MgPtSi (Pnma)
functional: r2SCAN
magnetization M: 0.0 μB per atom

PtCu4Al2 (C2/m)
functional: r2SCAN
fraction of incident solar radiation absorbed by a flat surface: 28 %
negative of the ratio of the real to the imaginary part of the permittivity at 800 nm: 1.91
reflectance R at λ = 800 nm: 82 %
visible light transmittance of a film 10 nm thick: 40 %
reflectivity difference ΔR between polarisations at λ = 800 nm: 16 points
ω_p,mid/ω_p,max (principal values): 0.98